Task: estimate the r²SCAN+rVV10 on rescaled r²SCAN geometries result for C trapped at a vacancy of B in TaB2 in P6/mmm (remark: not checked against measurements; the real crystal is probably full of vacancies, unlike this ideal one).
Answer: log₁₀ cv for 50% C trapping at 100 °C (cv in vacancies per host atom) -31.8, log₁₀ cv for 50% C trapping at 400 °C (cv in vacancies per host atom) -17.7 and log₁₀ cv for 50% C trapping at 800 °C (cv in vacancies per host atom) -11.2